DFT results

Sb2SeTe2 (space group R-3m), isolated sheet, 3 layers
functional: DFT (LDA)
remark: doubtful
E_vac − E_VBM: 4.8 eV

alpha-LiAlO2 (space group R-3m), (11-20) surface, 7.1 Å film
functional: PBEsol+D3(BJ)
E_vac − E_VBM: 5.7 eV

TiSiC2 (space group R3m), (11-20) surface, 6.3 Å film
functional: hybrid DFT (HSE06)
E_vac − E_VBM: 4.7 eV

Li4NH(001) (space group I4_1/a), 9.8 Å film
functional: rSCAN
E_vac − E_VBM: 2.5 eV